Simulation summary

* wurtzite AlN, complex formed by germanium at the aluminum position and germanium at the aluminum position, charge -1, spin 1/2, about Cs symmetry, nucleus: Ge with 3 N at 2.02 to 2.04 Å, part of the defect, 2.81 Å from the atom with the most spin: r2SCAN on HSE06 geometries (remark: this charge is never the stable one; the isotropic part lacks core polarization) isotropic ⁷³Ge hyperfine constant -92.4 MHz, uniaxial part (A∥ − A_iso)/2 of the Ge-73 hyperfine tensor -4.69 MHz
* hydrogen-passivated Ge(100)-2×1 surface with one hydrogen atom on each dimer atom, etch step (*Ge)2(*GeH)GeBr + HCl(g) → (*Ge)2GeBrCl + *GeH2 (HCl breaking the Ge-Ge dimer bond), 1.28 nm² cell: r2SCAN+rVV10 (remark: not checked against measurements) E_ads of the reactant (negative if bound) -0.26 eV, reaction energy ΔE_r (product relative to isolated reactants) 0.07 eV, reaction energy E_rxn of product formation at the best site located, referenced to infinitely separated reactants -0.37 eV
* gas-phase reaction InF3 + CH3SH → In(CH3S)F2 + HF: PBE0-D3(BJ)//ωB97X-D3(BJ) molar reaction enthalpy Δ_rH at T = 298 K -53.3 kJ/mol
* the reaction CH3CH2I* → CH2CH2I* + H* on Mo(110) precovered with 5.3 Br per nm², 1.12 nm² cell: optB88-vdW//rev-vdW-DF2 (remark: the same calculation in rev-vdW-DF2 missed its lab check on clean surfaces' barriers; the layer rearranges into a higher form than its reference, and a lower one may exist; any barrier to entering the layer is left out; the saddle is mainly another motion than the bond's breaking; further bonds break past the saddle) saddle-point energy with respect to the gaseous reactant -0.63 eV
* gaseous TaCl2I, name: dichloroiodotantalum: binary-encounter-Bethe (BEB) theory on G0W0 levels//ωB97X-D3(BJ) (remark: not checked against measurements; a ground state's spin is unsure) electron-impact ionisation rate coefficient for Maxwellian electrons at kT = 2 eV 9e-16 m³/s, electron-impact ionisation rate coefficient for Maxwellian electrons at kT = 3 eV 6e-15 m³/s, electron-impact ionisation rate coefficient for Maxwellian electrons at kT = 5 eV 3.3e-14 m³/s, electron-impact ionisation rate coefficient for Maxwellian electrons at kT = 10 eV 1.5e-13 m³/s
* substrate-free film of 7 cation layers cut parallel to (0001) from a wurtzite-type AlN crystal (P63mc), 2×2 cell, with 3 × (OH⁻ added on the positive face and H⁺ added on the negative face), doped with 1 Lu for Al per 33 Å² cell, dopants in the outermost cation layer at the polarization's negative face: PBEsol on r2SCAN+rVV10 geometries (remark: not checked against measurements) solution energy (taking up rock-salt LuN and giving off wurtzite AlN) 2.105 eV per Lu
* ScAl (Pm-3m, #221), calcium diffusing by the vacancy mechanism, on Sc's site, paired with a vacancy of Sc: optB86b-vdW on r2SCAN geometries (remark: not checked against measurements) E_b(solute–vacancy), with E_b > 0 for attraction 0.09 eV
* a-Ga-Zn-O (cation ratio Ga:Zn = 2:1), Ga atom (bonded to 4 O; 3.62 Å from the defect) at an O vacancy (charge 0; the missing O was bonded to 2 Ga and 1 Zn; nearest metals Ga at 1.6 Å, Zn at 1.8 Å, Ga at 2.3 Å, Ga at 2.5 Å and Zn at 3.4 Å): r2SCAN (remark: not checked against measurements; a learned potential made the glass; with the core hole its sign may differ) initial-state Ga 1s core-level binding energy shift relative to the Ga average in the defect-free film 0.17 eV, initial-state Ga 1s core-level binding energy shift relative to the same atom in the defect-free structure 0.03 eV
* zinc-blende GaSb, iron interstitial defect: r2SCAN+rVV10 d_min(Fe–Ga), q = +1 2.61 Å
* hydroxylated (101) face of α-cristobalite SiO2 with 4.9 OH nm⁻² present as single silanols, band of the antisymmetric C-H stretch of CH3 bonded to C (8 modes per cell) at the reacting site after the step O-SiMe3* + [AlMe2(OiPr)]2 → O-Al2Me3(OiPr)2* + SiMe4 (earlier: SiMe3(NMe2) binds at O-H and loses NMe2 as HNMe2), 1.6 nm² cell: rev-vdW-DF2 (remark: not checked against measurements; the product may have lower forms) out-of-plane IR intensity per cell 19 km/mol
* extra nickel atom in fluorosilicate glass (SiOF) with F content of 7%, mean over cells' lowest sites: HSE06 on r2SCAN geometries (remark: not checked against measurements; the glass is a bond-switching model) charge-state transition level (+2/+1) referenced to the VBM 2.32 eV, charge-state transition level (+1/−1) referenced to the VBM 5.35 eV
* La2O3 (P-3m1), A-type structure, in tension along [2-1-10], other stresses relaxed: r2SCAN (remark: past the first instability in r2SCAN) true stress in tension at 7.5% strain 6.14 GPa, true stress in tension at 10% strain 8.07 GPa, true stress in tension at 12.5% strain 9.89 GPa, true stress in tension at 15% strain 11.5 GPa, true stress in tension at 17.5% strain 13.0 GPa, true stress in tension at 20% strain 14.2 GPa
* baddeleyite (ZrO2), complex formed by silicon at the zirconium position and a vacant oxygen site, charge 0, on the O site with 3 Zr at 2.05 to 2.16 Å, atom: Zr with 6 O at 2.02 to 2.18 Å, 2.2 Å from the defect: HSE06 ΔSCF on r2SCAN geometries (remark: such values missed their lab check, which had only other elements) ΔBE(Zr 3d) vs. defect-free bulk 0.14 eV
* the aqueous oxidation of the Si-Si bond of SiF-Si at a corner of a ten-atom cage cut from silicon and capped with H, as on a (111) face (a cluster model of silicon) by H2O2 with HCl, 3 further explicit waters, etchant at 1 mol/L, its parts already together, multistep oxidation: ωB97M-V/C-PCM//B3LYP-D4 (remark: this method missed its lab check; the change with temperature is unreliable) per-bond log10 TST rate (rate in s⁻¹) for 1 M preassociated etchant at T = 80 °C -5.3
* conversion of adsorbed CH3OH to adsorbed CH3O plus adsorbed hydrogen on Ir(111) covered beforehand by 1.9 hfac per nm², 1.61 nm² cell, hfac: hexafluoroacetylacetonate: rev-vdW-DF2 (remark: not checked against measurements) reaction energy with each species adsorbed separately 0.34 eV
* bare Ru(0001), one impact of a neutral 50 eV Ar atom, incident along the normal, on a line that passes 0.77 Å from Ru at the top and 1.30 Å from Ru 2.0 Å below the top, slab at 0 K: RPBE on r2SCAN geometries (remark: not checked against measurements; one trajectory, not a mean) net impact-induced energy change after slab relaxation, counting departed species at rest and taking the unimpacted slab plus free projectile as zero 3.45 eV
* am-Ta2O5 with a surface OH concentration of 4.7 per nm², N atom (in C8H19N2Ta; bonded to 2 C and Ta) of the adsorbed product of the step O-H* + O-Ta(NtBu)(NEt2)2* → (O)2Ta(NtBu)(NEt2)* + HNEt2 (earlier: Ta(NtBu)(NEt2)3 binds at O-H and loses NEt2 as HNEt2), coverage 0.79 per nm²: r2SCAN ΔSCF on r2SCAN+rVV10 geometries (remark: not checked against measurements; one small patch, and a learned potential made the glass; the surface is metastable, as it has a lower form; the product may have lower forms) N 1s XPS binding-energy shift relative to the N with 2 C neighbours and one Ta neighbour in gas-phase Ta(NtBu)(NEt2)3 -0.41 eV, initial-state part of the N 1s shift (relative to N bonded to 2 C and Ta in gaseous Ta(NtBu)(NEt2)3) 0.52 eV, final-state (screening) part of the N 1s shift (relative to N bonded to 2 C and Ta in gaseous Ta(NtBu)(NEt2)3) -0.93 eV
* Ni3Si (Pm-3m), Pd on Si's site: RPBE on r2SCAN geometries (remark: not checked against measurements) Pd impurity formation energy, referenced to bulk Pd and bulk Si 2.74 eV
* a-Ga-Zn-O (cation ratio Ga:Zn = 1:1), O atom (bonded to 2 Ga and 2 Zn; 3.96 Å from the defect) at interstitial H (charge -1; as a hydroxyl; nearest metals Zn at 2.2 Å, Zn at 2.3 Å, Zn at 2.4 Å, Zn at 2.5 Å and Zn at 2.8 Å): r2SCAN (remark: such values missed their lab check; a learned potential made the glass; metals trap two of the electrons; includes a lasting rearrangement of the glass) nuclear quadrupole coupling constant C_Q of ¹⁷O -1.80 MHz, quadrupolar asymmetry parameter η_Q 0.68
* MoO2Br2* → MoO2Br* + Br* on the Mo/Si-terminated (110) surface of tetragonal MoSi2: optB88-vdW//rev-vdW-DF2 (remark: the same calculation in rev-vdW-DF2 missed its lab check; it probably has a faster way to split) activation energy from the adsorbed reactant 0.21 eV, saddle-point energy with respect to the gaseous reactant -3.77 eV
* (110) facet of MgF2, ligand transfer F* + Al(C2H5)3 → C2H5* + AlF(C2H5)2, which hands C2H5 to a top Mg atom (originally bonded to 5 F), 1.58 nm² cell: ωB97M-V//r2SCAN+rVV10 (remark: r2SCAN+rVV10 missed its lab check on barriers; a higher saddle may lie on the way; a lower path may exist) activation barrier relative to the adsorbed state 1.28 eV, transition-state energy relative to the separated reactants -0.55 eV, energy barrier of the back reaction from the adsorbed products 0.56 eV, maximum energy climb along the path through desorption, from any state to a later one 3.47 eV
* aqueous conversion of [Ba(HO2)(OH)(H2O)6] (distorted square antiprismatic, singlet, ligand bound by 1 OH, protonated at coordinated O) to [Ba(HO2)(OH)(H2O)5] (dodecahedral, singlet, ligand bound by 1 O and 1 OH, protonated at coordinated O), balanced by liquid water; ligand, in any protonation state: peroxide: PBE0-D3(BJ)/SMD//B3LYP-D4 with no outer waters (remark: not checked against measurements) standard free energy change ΔG° at 25 °C -7.5 kJ/mol
* (0001)-oriented 4H-SiC in which every outermost silicon atom carries one hydrogen atom, etch step (*C)SiF3 + HF(g) + H2O(g) → *CH + H2O(g) + SiF4(g) (HF breaking the last Si-C back bond, with H2O as the proton's relay; once the site has reacted with 2 HF), 0.98 nm² cell: r2SCAN+rVV10 (remark: on the hexagonally stacked one of this polytype's two terraces) vacuum-aligned HOMO level of the starting slab -6.46 eV, slab LUMO energy vs. vacuum before the reaction step -3.65 eV
* amorphous InGaZnO_x (In/Ga/Zn molar ratio 1/1/2), Ga atom (bonded to 4 O; 3.25 Å from the defect) at an O vacancy holding two H (charge 0; as two H on metals; the missing O was bonded to 2 In and 2 Zn; nearest metals Zn at 1.8 Å, In at 2.2 Å, In at 2.4 Å, Zn at 2.6 Å and Ga at 3.3 Å): r2SCAN (remark: not checked against measurements; a learned potential made the glass; with the core hole its sign may differ) initial-state Ga 1s core-level binding energy shift relative to the Ga average in the defect-free film 0.07 eV, initial-state Ga 1s core-level binding energy shift relative to the same atom in the defect-free structure 0.15 eV
* InAl3As4 (P-43m), interstitial B, an ordered alloy: r2SCAN d_min(B–As), q = +1 2.00 Å, d_min(B–Al), q = 0 1.97 Å, d_min(B–Al), q = -1 2.01 Å
* α-Ti, diffusion of titanium-site palladium via titanium vacancies, path: the lowest for long-range travel within one plane: RPBE migration barrier E_m 0.68 eV
* a-Ga-Zn-O (cation ratio Ga:Zn = 5:1), O atom (bonded to 2 Ga and 1 Zn; 3.30 Å from the defect) at an O vacancy (charge +2; the missing O was bonded to 3 Ga; nearest metals Ga at 2.0 Å, Ga at 2.2 Å, Ga at 2.2 Å, Ga at 3.1 Å and Ga at 3.6 Å): r2SCAN (remark: not checked against measurements; a learned potential made the glass; without the cell's charged background, about 0.2 eV higher per unit of positive charge; with the core hole its sign may differ) initial-state O 1s core-level binding energy shift relative to the O average in the defect-free film -0.28 eV, initial-state O 1s core-level binding energy shift relative to the same atom in the defect-free structure 0.25 eV
* Si(100)-(2×1), with one NH2 and one H on each dimer, and every NH2 on the same side of the row, surface Si atom (bonded to 2 Si, and to F and N of the adsorbate; 3.0 Å below the adsorbate-free surface's top heavy atom) beside reacted NF3 (split into N (on Si) and 3 × F (on Si)), coverage 0.85 per nm²: r2SCAN ΔSCF on r2SCAN+rVV10 geometries (remark: other products may be lower) Si 2p3/2 binding energy (referenced to the vacuum level of the adsorbate-free surface, calibrated to one measured line) 105.01 eV, Si 2p3/2 binding energy shift relative to the substrate peak 1.77 eV, ΔBE_initial(Si 2p3/2) vs. substrate peak 1.15 eV, core-hole screening contribution to the Si 2p3/2 BE shift relative to the substrate signal 0.62 eV
* zinc-blende InP (F-43m), P on In's site next to S on P's site, charge +1, C3v symmetry, local vibrational mode: the highest of 6 found about its light atoms, 2-fold degenerate: RPBE at r2SCAN's lattice (remark: further local modes may be missing) harmonic frequency calculated in the 64-atom host supercell with one k-point 387 cm^-1
* a single Ti adatom at an A step (with a square microfacet) of Rh(111): RPBE (remark: the same calculation in r2SCAN+rVV10 missed its lab check on barriers) activation energy for adatom hopping on the upper terrace 0.282 eV, activation energy for adatom hopping along the foot of the step 0.445 eV, step-descent barrier by hopping, from the upper step edge 0.692 eV, E_ES (hopping), descent saddle relative to terrace saddle 0.669 eV, E_ex for descent of the step (from the upper edge) 0.312 eV, saddle-point energy for step descent by exchange relative to the terrace-diffusion saddle point 0.289 eV
* reaction CHOH* → CH* + OH* on Si/Ti-terminated C54-TiSi2(131) (axes a < b < c): optB88-vdW//rev-vdW-DF2 (remark: the same calculation in rev-vdW-DF2 missed its lab check) activation energy from the adsorbed reactant 0.16 eV
* interstitial H near the interface of HfO2 on Ga-terminated GaAs(001), 2.5 Å into the GaAs from interface 2, the lower cation-terminated (001) face of GaAs against HfO2, bonded to 1 As at charge +1, bonded to 1 Ga at charge -1: TASK (remark: one site in one model; its depth differs with its charge; the same calculation in HSE06 missed its lab check) Fermi level position above the GaAs VBM where the stable charge state changes between +1 and -1 0.87 eV